Crystal; Case; Theory; Remark; Shortest bond length between an H atom of the adsorbate and an Rh atom of the surface [angstrom]
H2 adsorption complex on clean Rh(111); intact molecule, surface coverage 1.01 nm^-2; vdW-DF2; "partly dissociated, with a bond stretched by over 18%; at best metastable, as a reacted form is lower in r2SCAN+rVV10"; 1.80